| Formula | System | Functional | Remark | Adiabatic electron affinity [eV] |
|---|---|---|---|---|
| gaseous Zr(OMe)3(OH2) | name: aquatrimethoxozirconium | ωB97M-V//ωB97X-D3(BJ) | not checked against measurements | 0.22 |